DFT results

Pd-Cu-Zn compound Pd$_{2}$Cu$_{2}$Zn$_{3}$ (C2/m); DFT (r2SCAN); bulk modulus K 149 GPa
lisiguangite (BiCuPtS$_{3}$); DFT (r2SCAN); shear modulus 26.7 GPa; modulus of elasticity in tension 71.3 GPa; Poisson's coefficient ν 0.33; density 7.72 g/cm^3; hydrostatic bulk modulus 70.1 GPa; universal anisotropy factor A$_{U}$ 0.89
iridium monoboride (P$\bar{6}$m2); DFT (r2SCAN); DOS at E$_{F}$ with SOC 0.41 per eV per atom; binding energy per atom relative to free atoms (SOC included) 6.48 eV per atom
S$_{6}$Sb$_{2}$Tl$_{3}$Y (C2/m); r2SCAN+rVV10; d$_{NN}$(Sb–S) 2.75 Å; d$_{NN}$(Y–S) 2.75 Å; d$_{NN}$(Tl–S) 3.18 Å
NbCo4Zn (F-43m); DFT (r2SCAN); unscreened intraband plasma energy 3.60 eV; lowest plasmon frequency 15.93 eV; quasi-static Q$_{LSPR}$ (−ε$_{1}$/ε$_{2}$) at 633 nm 0.18; solar energy absorption of an opaque layer 38 %; visible light transmission (VLT) through a 10 nm film 20 %; average interband dielectric loss factor ε″ over the 800–2500 nm band 53
barium rhodium ruthenium oxide Ba$_{2}$RhRuO$_{6}$ (C2/m); hybrid DFT (HSE06); calculated minimum direct band gap 0.87 eV
Sr2RhSnO6 (P21/c, No. 14); DFT (r2SCAN); avg. Bader vol. (Sr) 15.6 Å^3; avg. Bader vol. (Rh) 10.8 Å^3; avg. Bader vol. (Sn) 9.5 Å^3; avg. Bader vol. (O) 12.6 Å^3
C$_{14}$H$_{6}$Br$_{2}$O$_{2}$ (P$\bar{1}$); r2SCAN+rVV10; E$_{f}$ -0.1 eV per atom
lanthanum mercury telluride La$_{5}$HgTe$_{4}$ (I4/m); r2SCAN+rVV10; real relative permittivity (n² − k²) at 633 nm -1.2; imaginary part of the dielectric function at 633 nm 5.8
Zn4Al3 (P-1); DFT (r2SCAN); density of states at the Fermi level 0.28 per eV per atom
strontium lutetium copper sulfide SrLuCuS$_{3}$ (Cmcm); r2SCAN with spin–orbit coupling; spin splitting ΔE$_{VB}$ 0.00 meV; valence-band spin-splitting strength α$_{v}$ 0.00 eV Å; conduction-band spin splitting 0.00 meV; spin-splitting coefficient α$_{CB}$ 0.00 eV Å
Ba-Mg-In compound Ba$_{2}$MgIn$_{7}$ (P$\bar{4}$m2); DFT (r2SCAN); L* (CIELAB colour) 81; CIELAB a* 0.00; b* value -4; C* value in CIELAB color space 4
C$_{2}$HgIKN$_{2}$ (Cmcm); r2SCAN+rVV10; mean atomic volume 24 A^3/atom
CuGaAl6 (P4/mmm); DFT (r2SCAN); nearest-neighbour spacing d(Al–Al) 2.72 Å; d$_{NN}$(Cu–Al) 2.72 Å; d$_{NN}$(Ga–Al) 2.79 Å
Ca-La-Zn compound CaLa$_{3}$Zn$_{2}$ (P4/mmm); DFT (r2SCAN); mean net atomic charge of La from Bader analysis 0.68 e; mean net atomic charge of Zn from Bader analysis -1.33 e
lanthanum hafnium niobium oxide LaHfNbO$_{6}$ (P$\bar{3}$1c); DFT (r2SCAN); ΔE$_{hull}$ 69 meV per atom; cohesive energy 7.23 eV per atom; density 6.53 g/cm^3; formation enthalpy with spin-orbit coupling -3.480 eV per atom
Na2YReN4 (I212121); DFT (r2SCAN); effective mass of electrons 0.85 m₀
calcium neptunium fluoride CaNpF$_{6}$ (Fm$\bar{3}$m); DFT (r2SCAN); m*$_{DOS}$ (electrons) 28 m₀; effective density of states in the conduction band at 300 K 3.6e+21 cm^-3; splitting between the lowest CB and the next like-spin CB 0.18 eV; E$_{CBM}$(opposite spin) − E$_{CBM}$ 0.23 eV; DOS effective mass m*$_{DOS}$ (holes) 40 m₀; VB effective density of states at 300 K 6.4e+21 cm^-3
sodium lithium cadmium chloride Na$_{3}$Li$_{3}$CdCl$_{8}$ (R$\bar{3}$m); r2SCAN shifted to the HSE06 gap; RI at 589 nm (polarization ⊥ c) 1.70; refractive index along the c axis at 589 nm 1.69
rhodium niobium oxide RhNbO$_{4}$ (C2/m); DFT (r2SCAN); hole effective mass along the b axis 0.26 m₀; hole effective mass at 7° from the a* axis 1.8 m₀; hole effective mass m$_{h}$* at 7° from [001] 7.6 m₀
La-Pt-Al compound La$_{4}$PtAl$_{12}$ (Im$\bar{3}$m); DFT (r2SCAN); mean atomic volume 21 A^3/atom
Sr3Ni4In2 (C2/m); DFT (r2SCAN); mean atomic volume 23 A^3/atom
SbTe$_{5}$Y$_{6}$ (C2/m); r2SCAN+rVV10; average interband dielectric loss factor ε″ over the 800–2500 nm band 3.6
sodium scandium neptunium selenide Na$_{4}$Sc$_{3}$NpSe$_{8}$ (R$\bar{3}$m); hybrid DFT (HSE06); calculated bandgap energy 1.7 eV
rubidium rhodium iridium selenide Rb$_{3}$Rh$_{2}$IrSe$_{6}$ (C2/m); DFT (r2SCAN); per-atom electron population of the occupied Se(4p) states 4.6; DOS-weighted average of E − E$_{VBM}$ over occupied Se 4p states -3.10 eV
Mn-Cu-Al compound Mn$_{2}$CuAl$_{3}$ (P4/mmm); DFT (r2SCAN); mean net atomic charge of Mn from Bader analysis -0.52 e; mean net atomic charge of Cu from Bader analysis -1.34 e; mean net atomic charge of Al from Bader analysis 0.80 e
GdInSeTe (R3m); r2SCAN+rVV10 shifted to the HSE06 gap; n(0) 3.13; optical permittivity ε$_{opt}$ 9.82; index of refraction n for 589 nm light 3.81; long-wavelength Δn 0.159; Δn at 589 nm 0.325; direct-transition absorption onset at α = 1 × 10⁴ cm⁻¹ 1.66 eV
lanthanum europium ruthenium silicide LaEuRu$_{4}$Si$_{4}$ (P4/mmm); DFT (r2SCAN); ρλ figure of merit along the worst transport axis 20.2 ×10⁻¹⁶ Ω m²; current spin polarization -10 %
K2CuAuBr6 (I4/mmm); r2SCAN+rVV10; m$_{h}$ (∥ ab) 0.20 m₀; hole effective mass along c 0.66 m₀
CrFe2Pt (I-4m2); DFT (r2SCAN); DOS at E$_{F}$ with SOC 0.76 per eV per atom; binding energy per atom relative to free atoms (SOC included) 4.62 eV per atom
lanthanum platinum zinc germanide La$_{2}$Pt$_{4}$Zn$_{3}$Ge (P$\bar{4}$m2); DFT (r2SCAN); La 5d projected DOS at the Fermi level (states/eV per La atom) 0.80; La 4f projected DOS at the Fermi level (states/eV per La atom) 0.087; Pt 5d projected DOS at the Fermi level (states/eV per Pt atom) 0.27; Zn 3d projected DOS at the Fermi level (states/eV per Zn atom) 0.010; Ge 4s projected DOS at the Fermi level (states/eV per Ge atom) 0.012; Ge 4p projected DOS at the Fermi level (states/eV per Ge atom) 0.53
nickel scandium gallium oxide NiScGaO$_{4}$ (Imma); r2SCAN+U; hole effective mass along a 0.75 m₀; hole effective mass along the b axis 6.1 m₀